Simulation summary

We ran PBEsol on HSE06 geometries on an Al atom occupying a Hf lattice site next to a Cu interstitial defect in monoclinic HfO2 (charge +3, spin 1/2, about C1 symmetry, nucleus: Hf with 7 O at 2.02 to 2.21 Å, 2.18 Å from the atom with the most spin) and found that its net spin within the atom's Voronoi cell is -0.008 electrons. When substitutional Pt next to substitutional Te in diamond cubic Si in Fd-3m (charge +1, spin 1/2, about Cs symmetry, nucleus: Si with 1 Pt at 2.32 Å and 3 Si at 2.33 to 2.41 Å, 2.32 Å from the atom with the most spin, mean of 2 alike) is calculated with r2SCAN on HSE06 geometries, the net spin within the atom's Voronoi cell is 0.063 electrons. When a Pt interstitial defect in 4H-SiC in P63mc (4H polytype, charge -1, spin 1/2, about C1 symmetry, nucleus: Si with 4 C at 1.84 to 1.89 Å, 2.98 Å from the atom with the most spin) is calculated with HSE06, the net spin within the atom's Voronoi cell is 0.014 electrons, the l = 0 projected spin population in the atom's PAW sphere is 0.002 electrons, the atomic p spin population ρ_p (PAW sphere) is 0.004 electrons and the d-orbital spin population in the atom's PAW sphere is 0.002 electrons. When a Sn atom occupying a Hf lattice site in hafnon (HfSiO4) (charge +1, spin 1/2, about C1 symmetry, nucleus: Si with 4 O at 1.60 to 1.66 Å, 1.66 Å from the atom with the most spin) is calculated with r2SCAN on HSE06 geometries, the net spin within the atom's Voronoi cell is -0.008 electrons. We ran r2SCAN on HSE06 geometries on a Mn atom occupying a La lattice site in hexagonal La2O3 in P-3m1 (charge +2, spin 1, about C3v symmetry, nucleus: La with 7 O at 2.35 to 2.73 Å, 4.03 Å from the atom with the most spin, mean of 6 alike) and found that its net spin within the atom's Voronoi cell is 0.001 electrons. We ran r2SCAN on HSE06 geometries on W on Hf's site next to a vacancy of O in HfZrO4 in Pc (polar orthorhombic phase, Hf and Zr in alternate (001) planes, charge +3, spin 1/2, on the O site with 2 Hf and 2 Zr at a mean 2.19 Å, about C1 symmetry, nucleus: Hf with 7 O at 1.98 to 2.83 Å, 3.96 Å from the atom with the most spin) and found that its net spin within the atom's Voronoi cell is 0.004 electrons. When a Hg atom occupying a Sn lattice site in cassiterite (SnO2) (charge 0, spin 1, about D2h symmetry, nucleus: Sn with 6 O at 2.05 to 2.07 Å, 3.75 Å from the atom with the most spin, mean of 4 alike) is calculated with HSE06, the net spin within the atom's Voronoi cell is 0.000 electrons, the l = 0 projected spin population in the atom's PAW sphere is -0.002 electrons, the atomic p spin population ρ_p (PAW sphere) is -0.001 electrons, the d-orbital spin population in the atom's PAW sphere is 0.003 electrons and the atomic f spin population ρ_f (PAW sphere) is 0.001 electrons. When a Sn atom occupying a Ge lattice site next to the Si vacancy in zincblende Si0.5Ge0.5 (an ordered alloy, charge 0, spin 1, about C3v symmetry, nucleus: Si with 4 Ge at 2.40 Å, 5.99 Å from the atom with the most spin, mean of 6 alike) is calculated with PBEsol on HSE06 geometries (remark: the ground state is unsure; probably depends on the cell's size), the net spin within the atom's Voronoi cell is 0.013 electrons.